Simulation summary

Compound & Symmetry & Case & Method & Result \\
\hline
Ni6Pb3As5 & P-3m1 & (0001) slab, spin polarization neglected & r²SCAN & specific surface energy 0.19 J/m^2 \\
Cs3InO3 & Cmce & - & HSE & computed VBM–CBM gap 3.71 eV \\
Pt10Au3Zn9 & C2/m & - & r²SCAN & heat of formation -0.48 eV per atom \\
NbVO2F6 & Amm2 & (010) slab & HSE06, as a correction to r²SCAN+rVV10 & ionization energy (HSE06) 10.89 eV; hybrid-functional (HSE06) electron affinity at the most stable facet 7.01 eV \\
Al5H6C3(PO4)5 & P21 & - & r²SCAN & hole self-trapping energy 0.71 eV; single-particle level of the hole polaron measured from the VBM 2.18 eV \\
Sc2Hf5S13 & R3 & - & r²SCAN+rVV10 & magnetic moment 0.00 μB per atom \\
cryolite-type Na3ScCl6 & - & - & r²SCAN+rVV10 & volume 22.9 Å³/atom \\
TiSi2O6 & Pbca & - & r²SCAN & modulus of elasticity in shear 73 GPa; E 183 GPa \\
YSbSi2As8Te6 & P3 & H_i center & the study of a defect in HSE06 (with r²SCAN+rVV10's lattice and size correction) & donor ionisation energy EC − ED calculated with HSE06 0.82 eV; defect acceptor charge transition level (CTL) relative to EV from the HSE06 hybrid functional 0.65 eV; HSE06 depth of the defect's deepest level from the nearer band edge 0.65 eV; E_f(H_i⁺, EF = E_VBM) from HSE06 referenced to H2(g) 0.89 eV \\
Cs2CoAl4Si2 & I4/mmm & - & r²SCAN+rVV10 & theoretical density 3.89 g/cm^3; E_hull (compound itself excluded from the hull) 109 meV/atom; atomization energy per atom 3.60 eV per atom; DOS at EF 0.12 per eV per atom \\
ordered In1.5Al0.5O3 & Pnma & - & HSE & heat of formation -1.95 eV per atom \\
MoSi2-type Au2Al & I4/mmm & (112) surface & GGA-PBEsol & specific surface energy 1.14 J/m^2 \\